Calculated properties

We ran PBE+U on Ba2SrSn3O9 in P4/mmm and found that its theoretical E_gap is 0.54 eV.